{"compound": "Li2BeGeS4", "space_group": "I-42m", "method": "DFT (r2SCAN)", "total magnetic moment per atom [μB/atom]": 0.0}